Calculated properties

| Compound | Symmetry | Case | Method | Remark | Result | measured |
|---|---|---|---|---|---|---|
| bixbyite In2O3 | Ia-3 | +1.2% biaxial strain in the (001) plane | r2SCAN meta-GGA | - | minimum optical phonon frequency ω_min at the Γ point (imaginary modes negative) 98.55 cm-1; orientationally averaged electronic relative permittivity ε_r,∞ 4.364; long-wavelength index of refraction (isotropic average) 2.089 | unstrained In2O3 (Ia-3): electronic permittivity = 3.95, refractive index = 1.95 (at 1250 nm) |
| MoPt2-type VPt2 | Immm | -0.75% biaxial strain in the (010) plane | MEAM (force field) | - | minimum optical phonon frequency ω_min at the Γ point (imaginary modes negative) 111.4 cm-1 | - |
| CaZnAsI | R3̄m, rhombohedral | - | PET-OMat-S+D3(BJ) (machine-learned potential) | - | minimum optical phonon frequency ω_min at the Γ point (imaginary modes negative) 30.47 cm-1 | - |
| CoMn8 | I4/mmm | - | r2SCAN meta-GGA | not the ground state; doubtful | minimum optical phonon frequency ω_min at the Γ point (imaginary modes negative) 122.7 cm-1 | - |
| WC-type MoP | - | -1.5% (112̄0) biaxial strain | HSE06 hybrid DFT | - | minimum optical phonon frequency ω_min at the Γ point (imaginary modes negative) 434.5 cm-1 | - |
| Au₂BrI | P4̄2₁m, tetragonal | under an applied pressure of 1 GPa | DFT-LDA | - | minimum optical phonon frequency ω_min at the Γ point (imaginary modes negative) 14.96 cm-1 | - |
| BeHgSn2As4 | I-42m | - | PET-MAD-S 1.6 (machine-learned potential) | - | minimum optical phonon frequency ω_min at the Γ point (imaginary modes negative) 49.28 cm-1 | - |
| CsNaLiTaS₄ | I4̄, tetragonal | under an applied pressure of 4 GPa | DFT (PBEsol) | - | minimum optical phonon frequency ω_min at the Γ point (imaginary modes negative) 45.81 cm-1; orientationally averaged electronic relative permittivity ε_r,∞ 4.753; long-wavelength index of refraction (isotropic average) 2.180; extraordinary minus ordinary refractive index 0.044 | - |
| Ni₂Co₃Pd | P6̄m2, hexagonal | -1.5% (112̄0) biaxial strain | r2SCAN meta-GGA | - | minimum optical phonon frequency ω_min at the Γ point (imaginary modes negative) 66.64 cm-1 | - |
| Cd₅Se₄Te | R3m, rhombohedral | - | DFT (PBEsol) | - | minimum optical phonon frequency ω_min at the Γ point (imaginary modes negative) 21.74 cm-1; directionally averaged lattice thermal conductivity κ_L at 300 K 4.791 W m-1 K-1; κ_L (⊥ c, 300 K) 5.068 W m-1 K-1; c-axis lattice thermal conductivity at 300 K 4.237 W m-1 K-1; Tr(κ_L)/3 at 300 K with zero isotopic mass variance 4.877 W m-1 K-1 | - |
| Pb5S4Te | I-4m2 | - | SevenNet-0 (machine-learned potential) | - | minimum optical phonon frequency ω_min at the Γ point (imaginary modes negative) -40.39 cm-1 | - |
| Mg₅S₄Te | I4̄m2, tetragonal | - | SG4 | - | minimum optical phonon frequency ω_min at the Γ point (imaginary modes negative) 45.06 cm-1; orientationally averaged electronic relative permittivity ε_r,∞ 4.573; long-wavelength index of refraction (isotropic average) 2.139; extraordinary minus ordinary refractive index -0.004 | - |
| SrGeNb₂O₈ | C2/m, monoclinic | -3% (001) biaxial strain | HSE06 hybrid DFT | - | minimum optical phonon frequency ω_min at the Γ point (imaginary modes negative) 49.32 cm-1 | - |
| MgHg₃SeTe₂S | Pm, monoclinic | - | PET-OMat-S (machine-learned potential) | - | minimum optical phonon frequency ω_min at the Γ point (imaginary modes negative) 15.51 cm-1 | - |
| Hf₂TiS₅Se | Cm, monoclinic | under uniaxial strain of +3% in the [100] direction | r²SCAN+D3(BJ) | - | minimum optical phonon frequency ω_min at the Γ point (imaginary modes negative) -25.15 cm-1 | - |
| HfZrCo₂Zn | Imm2, orthorhombic | - | r2SCAN meta-GGA | - | minimum optical phonon frequency ω_min at the Γ point (imaginary modes negative) 129.0 cm-1 | - |
| CuSnAs2 | I-42d | - | r2SCAN meta-GGA | - | minimum optical phonon frequency ω_min at the Γ point (imaginary modes negative) 69.68 cm-1 | - |
| Mg2HgZn2Te5 | R3m | at 2 GPa | DFT (PBEsol) | - | minimum optical phonon frequency ω_min at the Γ point (imaginary modes negative) 13.22 cm-1 | - |
| BiSbTe₃ | P2/m, monoclinic | - | r²SCAN+D3(BJ) | - | minimum optical phonon frequency ω_min at the Γ point (imaginary modes negative) 34.95 cm-1 | - |
| CsIrTe2 | P-3m1 | - | HSE06 hybrid DFT | - | minimum optical phonon frequency ω_min at the Γ point (imaginary modes negative) 49.56 cm-1 | - |
| Pt₂In₂Sn | P3̄m1, trigonal | - | DFT (PBEsol) | - | minimum optical phonon frequency ω_min at the Γ point (imaginary modes negative) 51.66 cm-1; phonon contribution to the basal-plane electrical resistivity at 300 K 18.97 uOhm cm; ρ_ph(300 K) along c 53.36 uOhm cm; electron-phonon coupling constant λ 0.418; average distance an electron travels between collisions at 300 K 8.926 nm | - |
| TiPtAl | P6₃/mmc, hexagonal | - | r2SCAN meta-GGA | - | minimum optical phonon frequency ω_min at the Γ point (imaginary modes negative) 87.88 cm-1 | - |
| Au4GeBi2S | I4/mmm | - | HSE06 hybrid DFT | - | minimum optical phonon frequency ω_min at the Γ point (imaginary modes negative) -206.5 cm-1 | - |
| PbGa₂S₂Se₂ | Cccm, orthorhombic | - | DFT (PBEsol) | - | minimum optical phonon frequency ω_min at the Γ point (imaginary modes negative) 26.56 cm-1; orientationally averaged electronic relative permittivity ε_r,∞ 9.002; long-wavelength index of refraction (isotropic average) 3.000 | - |
| TaNbNi | Fmmm, orthorhombic | - | DFT (PBEsol) | - | minimum optical phonon frequency ω_min at the Γ point (imaginary modes negative) 82.83 cm-1; electron-phonon coupling constant λ 0.761; average distance an electron travels between collisions at 300 K 1.867 nm | - |
| AgZnSH | R3̄m, rhombohedral | using the NaZnSH cell parameters | DFT (PBEsol) | - | minimum optical phonon frequency ω_min at the Γ point (imaginary modes negative) -134.2 cm-1; orientationally averaged electronic relative permittivity ε_r,∞ 8.698; long-wavelength index of refraction (isotropic average) 2.949; extraordinary minus ordinary refractive index 0.055 | - |
| W₂IrNi | Pmm2, orthorhombic | under uniaxial strain of +1.5% in the [100] direction | HSE06 hybrid DFT | - | minimum optical phonon frequency ω_min at the Γ point (imaginary modes negative) 82.41 cm-1 | - |
| BeAg2GeSe4 | I-4 | - | r2SCAN meta-GGA | - | minimum optical phonon frequency ω_min at the Γ point (imaginary modes negative) 26.24 cm-1 | - |
| MgHgS₂ | R3̄m, rhombohedral | (0001) in-plane biaxial strain of +1%, no out-of-plane cell relaxation | DFT (PBEsol) | - | minimum optical phonon frequency ω_min at the Γ point (imaginary modes negative) 83.44 cm-1; orientationally averaged electronic relative permittivity ε_r,∞ 5.944; long-wavelength index of refraction (isotropic average) 2.438; extraordinary minus ordinary refractive index 0.895 | - |
| MnRh₂ | C2/m, monoclinic | using the MnPd₂ cell parameters | DFT (PBEsol) | - | minimum optical phonon frequency ω_min at the Γ point (imaginary modes negative) 105.8 cm-1 | - |
| Ta2WTi2 | I4mm | - | DFT (PBEsol) | - | minimum optical phonon frequency ω_min at the Γ point (imaginary modes negative) 69.71 cm-1 | - |
| MnAu₅ | P6̄2m, hexagonal | [0001], [11̄00] shear strain component = +2.25% | PET-OMat-S (machine-learned potential) | - | minimum optical phonon frequency ω_min at the Γ point (imaginary modes negative) 48.72 cm-1 | - |